First-principles data

We ran PBEsol (partly with r2SCAN force constants) + T-matrix and Boltzmann transport on Mg on C's site in 3C-SiC [F-43m] (neutral, Mg relaxed off the site, like an interstitial beside a vacancy) (remark: the same calculation in r2SCAN missed its lab check; may not be converged in the phonon mesh; rough, as it's largely extrapolated to long waves; from a small supercell, whose images affect the defect strongly) and found that its lattice thermal conductivity at 300 K (1e21 defects/cm³) is 52.2 W/(m K).
When W on C's site in C [Fd-3m] (charge +2, W relaxed off the site, no free-carrier scattering, 1e20 defects/cm³) is calculated with PBEsol (partly with r2SCAN force constants) + T-matrix and Boltzmann transport (remark: the same calculation in r2SCAN missed its lab check on dopants that give free carriers; from a small supercell, whose images affect the defect strongly), the lattice thermal conductivity at 300 K (with only the defect's mass change) is 495 W/(m K) and the lattice thermal conductivity at 300 K (with only the defect's force-constant change) is 748 W/(m K).
We ran PBEsol (partly with r2SCAN force constants) + T-matrix and Boltzmann transport on a carbon dopant on an oxygen site in corundum-type Ga2O3 (1 × 10²⁰ cm⁻³ defects in the -1 charge state, 1 unpaired electron each, excluding scattering by free carriers) (remark: the same calculation in r2SCAN missed its lab check on dopants that give free carriers; the defect's scattering is probably a little low; leaves out scattering by the defect's spin or reorientation; the change in the bonds probably reaches beyond the atoms calculated) and found that its lattice thermal conductivity at 300 K (perpendicular to c) is 14.3 W/(m K) and its lattice thermal conductivity at 300 K (along c) is 14.7 W/(m K).
We ran r2SCAN + T-matrix and Boltzmann transport on a vacancy on N's site in wurtzite InN [P63mc] (charge +1, no free-carrier scattering, 1e20 defects/cm³) (remark: this method missed its lab check on dopants that give free carriers; the defect's scattering is probably a little low; a lower structure may have been missed; this charge state may not be the stable one) and found that its lattice thermal conductivity at 300 K (perpendicular to c) is 39.4 W/(m K) and its lattice thermal conductivity at 300 K (along c) is 41.9 W/(m K).